Simulation summary

compound & symmetry & theory & bulk modulus B0 [GPa] \\
\hline
Ir3Rh & Fmmm, No. 69 & MACE-MPA-0 (machine-learned potential) & 406 \\
Ag4CuNiIr & Cm, No. 8 & MACE-MPA-0 (machine-learned potential) & 122 \\
Cd2Hg2ZnSe3S2 & Cm & MACE-MPA-0 (machine-learned potential) & 45 \\
V4N & Pm-3m, No. 221 & PET-OMAD-S (machine-learned potential) & 230 \\
Al5AsP3Sb & Cm, No. 8 & DFT (r2SCAN) & 79 \\
Al4Ru5Cr & P4/mmm, No. 123 & SevenNet-l3i5 (machine-learned potential) & 211 \\
Pb2AlZr5 & I4/mcm, No. 140 & DFT (PBEsol) & 110 \\
SnLu2GeO7 & Imma, No. 74 & MACE-MPA-0 (machine-learned potential) & 204 \\
RuPdF6 & R-3, No. 148 & DFT (PBEsol) & 36 \\
Ni2InTe & Pbcm & PET-OMat-S (machine-learned potential) & 96 \\
Ni2PdPt2Fe5 & P4mm, No. 99 & PET-OMat-S (machine-learned potential) & 173 \\
CaF2-type nickel disilicide & - & DFT (r2SCAN) & 160 \\
CoAu2AgIn & P3m1 & DFT (PBEsol) & 120 \\
Sc4TaPN4 & Immm & MACE-MPA-0 (machine-learned potential) & 185 \\
neptunium monoantimonide & Fm-3m, No. 225 & PET-OMat-S (machine-learned potential) & 56 \\
Mo6CoRh & Pm-3 & DFT (PBEsol) & 278 \\
PdPtCo3 & R3m, No. 160 & SevenNet-0 (machine-learned potential) & 169 \\
ZnCdGeO4 & Cm, No. 8 & DFT (PBEsol) & 152 \\
In2Te4S & C2/m, No. 12 & PET-MAD-S 1.6+D3(BJ) (machine-learned potential) & 22 \\
Zn4Be2TeSe5 & Cm, No. 8 & DFT (PBEsol) & 65 \\
HgZn2S3 & P1, No. 1 & rVV10 & 49 \\
CoCr8 & I4/mmm, No. 139 & MEAM (force field) & 188 \\
GdZnSn2 & P4/nmm & DFT (PBEsol) & 67 \\
SnPbMg2Te4 & P2/m, No. 10 & DFT (PBEsol) & 48 \\
CoZnTe2O6 & P21/c, No. 14 & DFT (r2SCAN) & 94 \\
PdAuIn2 & P4/mmm & DFT (PBEsol) & 115 \\
ZrNiAuAl & P-3m1 & DFT (PBEsol) & 157 \\
Zn3Mg2S4Se & I-4m2, No. 119 & PET-MAD-S 1.6 (machine-learned potential) & 65 \\
Ni2CoRu3Fe & Amm2, No. 38 & PET-OMat-S (machine-learned potential) & 186 \\
InAgCa2Se4 & I-42m, No. 121 & hybrid DFT (HSE06) & 38 \\
B5P2AsBi2 & P1, No. 1 & PET-MAD-S 1.6 (machine-learned potential) & 121 \\
Ni4CoFe2 & I4/mmm, No. 139 & DFT (PBEsol) & 208 \\